- 3C-SiC (F-43m), (B_{C}–B_{C}) defect complex: HSE06 (remark: at or just beyond a band edge in HSE06) (4+/1+) defect level above the top of the valence band -0.01 eV, (4+/1+) defect level below the bottom of the conduction band 2.24 eV
- Hf2Ba3O7 (I4/mmm), Hf_{Ba}, 4e Wyckoff site, (x, y, z) = (0, 0, 0.19): r²SCAN with HSE06 band edges (remark: further charges may be stable) (2+/1+) defect level above the top of the valence band 4.36 eV, (2+/1+) defect level below the bottom of the conduction band 0.83 eV, (1+/0) defect level above the top of the valence band 4.47 eV, (1+/0) defect level below the bottom of the conduction band 0.72 eV